According to r²SCAN, Pt on Hf's site in HfZrO4 (Pc) (polar orthorhombic phase, Hf and Zr in alternate (001) planes, charge -2) (remark: such values missed their lab check) has an initial-state O 1s core-level binding energy shift relative to the pristine crystal for an atom 3.0 Å from the defect center of -0.88 eV, an initial-state O 1s core-level binding energy shift relative to the pristine crystal for an atom 3.3 Å from the defect center of -0.81 eV, an initial-state O 1s core-level binding energy shift relative to the pristine crystal for an atom 3.4 Å from the defect center of -0.21 eV, an initial-state O 1s core-level binding energy shift relative to the pristine crystal for an atom 3.5 Å from the defect center of -0.16 eV and an initial-state O 1s core-level binding energy shift relative to the pristine crystal for an atom 3.6 Å from the defect center of -0.23 eV.
At the transition-state theory on HSE06-D3(BJ)//r2SCAN+rVV10 level, the reaction MeSH → SMe* + H* (by S-H scission, opening one of the surface's Si-O bonds; MeSH = methanethiol) on amorphous SiO2 with 4.1 OH per nm² (1.45 nm² cell, gas at 10 Pa) (remark: r2SCAN+rVV10 missed its lab check on sticking probabilities; a lower path may exist; one patch of a glass that a learned potential made; the product can fall back, so it assumes a further step that takes 1 s; the slab has a lower form; with estimated vibrations) shows a log10 of the site-normalised net rate (s⁻¹) at 150 °C, parallel reactions not considered of -13.9, a log10 of the site-normalised net rate (s⁻¹) at 250 °C, parallel reactions not considered of -13.8, a log10 of the site-normalised net rate (s⁻¹) at 350 °C, parallel reactions not considered of -13.6 and a log10 of the site-normalised net rate (s⁻¹) at 450 °C, parallel reactions not considered of -13.5.
According to HSE06, the (Hf_In + Oᵢ) complex in monoclinic InGaZnO₄ (IGZO) (No. 10) (ordered cation arrangement, most stable geometry at each charge q) (remark: the supercell may bias an open shell's anisotropy; not checked against measurements) has a strain derivative of the defect formation energy, dE_f/dε, for biaxial tension in the (001) plane, q = +2, EF at the VBM of 140 meV/% and a rate of change of formation energy with axial tensile strain, stress applied along [100] only, charge +2, electron chemical potential at the valence band maximum of -8 meV/%.
According to r²SCAN, ferroelectric orthorhombic (Pca2_1) Hf₀.₅Zr₀.₅O₂ with 3.12% uncompensated oxygen vacancies (per O site) (zero stress, single Hf₁₆Zr₁₆O₆₂ SQS, single domain, axis 1 ∥ long axis, axis 3 ∥ P (fluorite reference)) (remark: not checked against measurements) has a d33 of -3.1 pm/V, a d31 of -2.6 pm/V, a d32 of -2.1 pm/V, a d15 of -2.8 pm/V, a d24 of 7.4 pm/V and a film piezoelectric modulus d33,f under substrate clamping, along c of -4.62 pm/V.